| Formula | Case | Functional | Remark | Thermodynamic energy threshold E_thr at 0 K [eV] |
|---|---|---|---|---|
| gas-phase electron-impact dissociative ionization GeF3I + e⁻ → I⁺ + GeF3 + 2e⁻ | - | PBE0-D3(BJ)//ωB97X-D3(BJ) | not checked against measurements | 13.09 |
| gas-phase ion-pair formation e⁻ + RhMeF → RhMe⁺ + F⁻ + e⁻ | - | B2GP-PLYP-D3(BJ)//ωB97X-D3(BJ) | not checked against measurements; spin-contaminated | 8.43 |
| gas-phase electron-impact dissociative ionization PtCl(CO) + e⁻ → Cl⁺ + Pt(CO) + 2e⁻ | - | ωB97M-V//ωB97X-D3(BJ) | not checked against measurements; unsure, as CCSD(T) disagrees | 16.30 |
| gas-phase dissociative electron attachment e⁻ + TiMeCl3 → TiCl3 + CH3⁻ | - | PBE0-D3(BJ)//ωB97X-D3(BJ) | not checked against measurements | 2.24 |
| gas-phase dissociative ionization e⁻ + Mo(MeCp)(CO)2(NO) → Mo(MeCp)(CO)2⁺ + NO + 2 e⁻ | - | r2SCAN-D4//ωB97X-D3(BJ) | not checked against measurements; a ground state's spin is unsure | 10.68 |
| the gas-phase ion-pair formation e⁻ + AsH2(OH) → AsH(OH)⁺ + H⁻ + e⁻ | - | r2SCAN-D4//ωB97X-D3(BJ) | not checked against measurements | 10.61 |
| gas-phase dissociative electron attachment e⁻ + CuCp(CNMe) → CuCp + CNMe⁻ (as loosely held pieces) | CNMe: methyl isocyanide | PBE0-D3(BJ)//ωB97X-D3(BJ) | not checked against measurements | 2.58 |
| the gas-phase dissociative ionization e⁻ + AsHBr → AsH⁺ + Br + 2 e⁻ | - | B2GP-PLYP-D3(BJ)//ωB97X-D3(BJ) | not checked against measurements | 12.06 |
| gas-phase ion-pair formation e⁻ + SiMe(NEt2) → Si(NEt2)⁺ + CH3⁻ + e⁻ | - | B2GP-PLYP-D3(BJ)//ωB97X-D3(BJ) | not checked against measurements | 9.08 |
| the gas-phase dissociative electron attachment e⁻ + Ti(iPr)(OMe)3 → Ti(iPr)(OMe)2 + OCH3⁻ | - | PBE0-D3(BJ)//ωB97X-D3(BJ) | not checked against measurements | 2.90 |
| the gas-phase dissociative ionization e⁻ + AlMe(iBu) → Al(iBu)⁺ + CH3 + 2 e⁻ | - | CCSD(T)//ωB97X-D3(BJ) | not checked against measurements | 9.20 |
| gas-phase dissociative attachment (e + CH3CHF → CH3⁻ + CHF) | parent molecule: 1-fluoroethyl radical | r2SCAN-D4//ωB97X-D3(BJ) | not checked against measurements | 4.01 |
| the gas-phase dissociative ionization e⁻ + COBr2 → CBr2 + O⁺ + 2 e⁻ | - | r2SCAN-D4//ωB97X-D3(BJ) | not checked against measurements | 21.08 |
| the gas-phase dissociative electron attachment e⁻ + InMe(NHtBu) → In(NHtBu)⁻ + CH3 | - | r2SCAN-D4//ωB97X-D3(BJ) | not checked against measurements | 0.50 |
| e + SnF3Cl → Cl + SnF3+ + 2e (dissociative ionization, gas phase) | - | B2GP-PLYP-D3(BJ)//ωB97X-D3(BJ) | not checked against measurements | 13.67 |
| the gas-phase dissociative electron attachment e⁻ + AlEt2Cl → AlEtCl + C2H5⁻ | - | ωB97M-V//ωB97X-D3(BJ) | not checked against measurements | 3.59 |
| gas-phase dissociative attachment (e + RhO(OH)2 → OH⁻ + RhO(OH)) | - | PBE0-D3(BJ)//ωB97X-D3(BJ) | not checked against measurements | 1.41 |
| gas-phase EI fragmentation pathway Pd(CO)4 + e⁻ → [Pd(CO)3]⁺ + CO + 2e⁻ | - | PBE0-D3(BJ)//ωB97X-D3(BJ) | not checked against measurements | 8.80 |
| process YI(g) + e⁻ → Y⁺(g) + I(g) + 2e⁻ | - | r2SCAN-D4//ωB97X-D3(BJ) | not checked against measurements; includes a large, rough spin-orbit shift; a ground state's spin is unsure | 9.57 |
| ion-pair production in the gas phase (e + Ru(CO)(PH3) → PH3⁺ + Ru(CO)⁻ + e) | - | ωB97M-V//ωB97X-D3(BJ) | not checked against measurements; unsure, as CCSD(T) disagrees; a ground state's spin is unsure | 10.15 |
| gas-phase DEA reaction GeF3 + e⁻ → GeF2 + F⁻ | - | CCSD(T)//ωB97X-D3(BJ) | not checked against measurements | -0.48 |
| gas-phase DEA reaction SiFBr2I + e⁻ → SiFBrI + Br⁻ | - | r2SCAN-D4//ωB97X-D3(BJ) | not checked against measurements | 0.44 |
| dissociative electron attachment to gas-phase TeOBr2 yielding TeBr2⁻ + O | - | PBE0-D3(BJ)//ωB97X-D3(BJ) | not checked against measurements | 0.74 |
| dissociative electron attachment to gas-phase ZrCl(OH) yielding Zr(OH)⁻ + Cl | - | ωB97M-V//ωB97X-D3(BJ) | not checked against measurements; a ground state's spin is unsure | 4.69 |
| gas-phase electron-impact dissociative ionization CF2CFCF2 + e⁻ → CF2⁺ + C2F3 + 2e⁻ | parent molecule: pentafluoroallyl radical | r2SCAN-D4//ωB97X-D3(BJ) | not checked against measurements | 14.55 |
| the gas-phase dissociative electron attachment e⁻ + AlCl2(NMe2) → AlCl(NMe2) + Cl⁻ | - | r2SCAN-D4//ωB97X-D3(BJ) | not checked against measurements | 1.43 |
| gas-phase dissociative electron attachment e⁻ + SnMe3Cl → SnMe3 + Cl⁻ | - | PBE0-D3(BJ)//ωB97X-D3(BJ) | not checked against measurements | 0.71 |
| non-resonant production of the fragment ion pair W⁻ + PH3⁺ by electron impact on gaseous W(PH3) | - | ωB97M-V//ωB97X-D3(BJ) | not checked against measurements; includes a large, rough spin-orbit shift; a ground state's spin is unsure; the neutral has a lower form | 9.76 |
| electron-induced dipolar dissociation of gaseous SbOBr3 into O⁻ and SbBr3⁺ | - | B2GP-PLYP-D3(BJ)//ωB97X-D3(BJ) | not checked against measurements | 10.67 |
| gas-phase dissociative ionization e⁻ + Ru(Me-amd)2(CO) → Ru(Me-amd)2⁺ + CO + 2 e⁻ | Me-amd: N,N'-dimethylacetamidinato | ωB97M-V//ωB97X-D3(BJ) | not checked against measurements; a ground state's spin is unsure | 7.68 |
| the gas-phase dissociative electron attachment e⁻ + Rh(EtCp)(CO)2 → Rh(CO)2 + EtCp⁻ | - | B2GP-PLYP-D3(BJ)//ωB97X-D3(BJ) | not checked against measurements | 2.40 |
| gas-phase dissociative ionization e⁻ + Si(CH2Ph)F3 → SiF3 + CH2Ph⁺ + 2 e⁻ | - | B2GP-PLYP-D3(BJ)//ωB97X-D3(BJ) | not checked against measurements | 10.83 |